crystal; system; theory; remark; result
interstitial H near the β-Ga2O3(-201)/a-SiO2 interface; 5.2 Å into the β-Ga2O3 from interface 2, bonded to 1 O at charge +1, bonded to 2 Ga at charge -1; DFT-HSE06; "one site in one model; this method missed its lab check"; "thermodynamic transition level ε(+1/-1) relative to the β-Ga2O3 VBM 3.91 eV; transition level below conduction band of β-Ga2O3 (+1/-1) 0.29 eV; (+1/-1) charge transition level above the VBM of amorphous SiO2 4.31 eV; thermodynamic transition level (+1/-1), energy below the conduction band minimum of amorphous SiO2 3.17 eV"
N on O's site with added H near the interface of amorphous Al2O3 on β-Ga2O3(-201); 3.3 Å into the β-Ga2O3 from interface 1; HISS; "one site in one model; the same calculation in HSE06 missed its lab check"; thermodynamic transition level ε(+2/0) relative to the β-Ga2O3 VBM 1.84 eV